Computed values

CsNaH2 (I-42d, tetragonal) by r²SCAN → calculated density 2.75 g/cm3, cohesion energy 1.84 eV atom⁻¹
La2SnSe4 (I-42d, tetragonal) by HSE → calculated smallest valence-to-conduction band separation at the same k-point 2.42 eV
BaSrS2 (R-3m, rhombohedral) by r2SCANh → calculated smallest valence-to-conduction band separation at the same k-point 3.56 eV, calculated density 3.97 g/cm3, energy above the convex hull of competing phases 14 meV per atom
LiPt2O3 (C2/m, monoclinic), spin-restricted by r²SCAN → E_f -0.83 eV atom⁻¹